Computed values

GGA-PBEsol run on 3-atom Mg cluster on the Ti(0001) surface, most stable flat-lying geometry (remark: the program warned about an electronic state; the slab's magnetism may be an artefact) finished: d_min(Mg-Mg) in the cluster = 3.53 Å, nearest-neighbor distance to a surface Ti atom = 2.69 Å, ms of the cluster (Hirshfeld, net) = 0.0 Bohr magnetons, adhesion energy relative to the free cluster frozen in its supported geometry (positive = bound) = 5.89 eV